Simulation summary

hybrid DFT (HSE06) predicts that the neutral O self-interstitial in rhombohedral La2YLuO6 [No. 146] (supercell of 30 atoms) has a calculated widest band gap in the vicinity of the Fermi level of 5.597 eV and a calculated energy separation between the highest filled and lowest empty states of 5.597 eV.
hybrid DFT (HSE06) predicts that neutral O at an interstitial site in orthorhombic Ga6NP5 [No. 21] (supercell of 24 atoms) has a calculated widest band gap in the vicinity of the Fermi level of 1.732 eV and a calculated energy separation between the highest filled and lowest empty states of 1.732 eV.
B3LYP gives KFeAgF6 [C2] a calculated widest band gap in the vicinity of the Fermi level of 3.107 eV, a calculated energy separation between the highest filled and lowest empty states of 3.107 eV and a max. atomic spin moment ms of 4.148 μ_B.
hybrid DFT (HSE06) gives Ti at the Sc position (site 1 of 3) in orthorhombic Sc3AlN4 [No. 59] (16.7% Ti doping) a calculated widest band gap in the vicinity of the Fermi level of 0.800 eV and a calculated energy separation between the highest filled and lowest empty states of 0.000 eV.